DFT results

perovskite-type KNbO3, biaxially strained (001) film, ε = +2%, Amm2 structure, pseudocubic axes apc ≤ bpc
functional: PBEsol on r2SCAN+rVV10 geometries
remark: this method missed its lab check
a-axis high-frequency permittivity ε∞: 4.95
ion-clamped dielectric constant along b: 4.95
high-frequency relative permittivity parallel to the c axis: 5.73